Calculated properties

SrCa3Au2O4Cl2 (Pm) / HSE06 / energy of mixing from Ca2AuO2Cl and Sr2AuO2Cl in the R-3m structure 7.822 meV/atom